Simulation summary

compound, system, functional, force pulling the GeH₂ fragment back toward the surface at 13.99 fs [eV/Å], force pulling the GeH₂ fragment back toward the surface at 27.19 fs [eV/Å], force pulling the GeH₂ fragment back toward the surface at 44.79 fs [eV/Å], force pulling the GeH₂ fragment back toward the surface at 71.19 fs [eV/Å], force pulling the GeH₂ fragment back toward the surface at 118.8 fs [eV/Å], force pulling the GeH₂ fragment back toward the surface at 176.91 fs [eV/Å]
H-terminated Si₀.₅Ge₀.₅(100)-(2×1) (one H per dimer atom) after addition of 2.4 HCl per nm², "recoil ejection of GeH2 from the surface, single 6.415 eV recoil event, entire GeH₂ fragment knocked perpendicularly away from the surface, initially held by 2 Ge–Si bonds with its Ge atom 3.18 Å lower than the highest atom, lateral cell area 1.22 nm², 0 K", r2SCAN molecular dynamics, 2.85, 3.41, 3.30, 2.40, -0.12, 0.28